Simulation summary

AuSi7(P2O7)8 (space group P-1); r2SCAN meta-GGA; formation energy: -2.36 eV/atom
CaScGe (space group P4/nmm); r2SCAN meta-GGA; formation energy: -0.74 eV/atom